GGA-PBEsol predicts that Cu (fcc) sigma-3 (111)[1-10] symmetric tilt grain boundary containing Mn (1 solute atom per 0.66 nm²) (remark: the same calculation in r2SCAN missed its lab check) has a segregation energy from a substitutional site in bulk Cu (negative if bound) (most stable site) of 0.02 eV.